DFT (r2SCAN) predicts that an O atom (bonded to 3 In at 2.04 to 2.11 Å) in amorphous InGaZnO4 of low density (5.24 g/cm³) (defect-free, quenched sample 4) (remark: such values missed their lab check; a learned potential made the glass) has a ¹⁷O QCC (C_Q) of 5.09 MHz and a quadrupolar asymmetry parameter ηQ of 0.34.